Simulation summary

r2SCAN predicts that Zr substituting for Al at the Σ3 (112)[1$\bar{1}$0] symmetric tilt grain boundary in NiAl with the CsCl structure (one Al atom replaced by solute per 0.80 nm² of GB, 1.3 Å from the boundary plane) (remark: not checked against measurements) has a segregation energy from a substitutional site in bulk NiAl (negative if bound) of -0.18 eV.